Computed values

When the (11-20) surface of MgZn3Se3Te (P3m1) (4.1 Å slab) is calculated with HISS (remark: doubtful: it includes the strain energy of another functional's geometry), the E_surf is 0.29 J m⁻².

We ran HSE06 on Sr2Au4ZnAl3 (P-4m2) and found that its heat of formation is -0.60 eV per atom.

When Nb6Mo5Al (C2/m) is calculated with HSE06, the DOS near EF (about ±0.4 eV) is 0.509 states/eV per atom.

When a neutral gallium monovacancy (site 2 of 4) in InGa4AlP6 (Pmm2) (24 atoms per supercell, pure elements as reference) is calculated with r²SCAN, the defect formation enthalpy ΔHf is 4.85 eV.

We ran r2SCAN+SOC on the (100) surface of BaPt2Zn2 (I4/mmm) (4.3 Å film) and found that its DOS near EF (about ±0.2 eV) is 0.400 states/eV per atom.

We ran optB88-vdW on a substitutional silver impurity at the copper site (6-fold site) in ScCu5 (P6/mmm) (site fraction 1/30) (remark: doubtful: it includes the strain energy of another functional's geometry) and found that its ΔE_sub is 0.42 eV.

We ran rVV10 on CoAl5 (P-3m1) and found that its DOS near EF (about ±0.4 eV) is 0.520 states/eV per atom, its near-EF spin polarization is -15.41 % and its maximum site-projected spin moment is 0.631 Bohr magnetons.

When Ta2MoN3 (P-62m) is calculated with PET-OMAD-S (machine-learned potential) (remark: without LO-TO splitting), the highest Γ-point phonon frequency is 712 cm^-1.